LuPd₂Ag₂ in #65 by DFT (r2SCAN) → modulus of elasticity in shear 52 GPa, E 138 GPa
TaWC in P31m by DFT (r2SCAN) → modulus of elasticity in shear 170 GPa, E 432 GPa
NiGe2SiO7 in P1 by r2SCAN+U → modulus of elasticity in shear 84 GPa, E 216 GPa
CaMg₄PdAl in #63 by DFT (r2SCAN) → modulus of elasticity in shear 20.3 GPa, E 53.7 GPa
InWN₂ in #187 by DFT (PBEsol) → modulus of elasticity in shear 84 GPa, E 216 GPa
Zr₂Mo₂C₃ in #12 by DFT (r2SCAN) → modulus of elasticity in shear 116 GPa, E 294 GPa
OsSb2 in Pnnm by r2SCAN+rVV10 → modulus of elasticity in shear 101 GPa, E 246 GPa
orthorhombic PtSi in Pnma by DFT (r2SCAN) → modulus of elasticity in shear 77 GPa, E 202 GPa